Calculated properties

compound & symmetry & system & theory & remark & near-Fermi-level density of states (DOS, window half-width ≈ 0.4 eV) [states/eV per atom] \\
\hline
BaGa2 & P4/nmm & Cd_Ga center (site 2 of 2), 1 out of 16 & r2SCAN+D3(BJ)-ATM+SOC & - & 0.311 \\
HfTaB2 & P4/mmm & N_B center (next to 4 Hf and 2 Ta), 1 out of 16 & DFT-r2SCAN & - & 0.293 \\
LaPd2Sb2 & P4/nmm & - & WC & - & 0.402 \\
HfWN2 & P-6m2 & - & vdW-DF2 & - & 0.320 \\
Ta6GaPb & Pm-3 & neutral Pb vacancy, 32-atom cell & DFT-PBE & - & 1.159 \\
SnGeSb2 & R3m & Se_Sb center (next to 1 Ge and 3 Sn), doped with 25% selenium & PW91 & - & 0.376 \\
ZrNi2 & Fd-3m & Ti_Zr center, doped with 25% titanium & LAK & - & 0.924 \\
TaPbS2 & P6_3/mmc & - & DFT-PBEsol & doubtful & 0.378 \\
Cu3Al5 & Pmm2 & Ga_Al center (site 3 of 4), doped with 20% gallium & PBE+D3(BJ) & - & 0.326 \\
perovskite-type LaRh3B & - & O_B center, doped with 25% oxygen & DFT-r2SCAN & doubtful & 0.662 \\
ZrTi2N3 & P-3m1 & Zr_Ti⁰ center, 24 atoms/cell & WC & - & 0.369 \\
NbW2CrP2 & P4mm & neutral W-on-Nb antisite, 24-atom cell & DFT-r2SCAN & - & 0.495 \\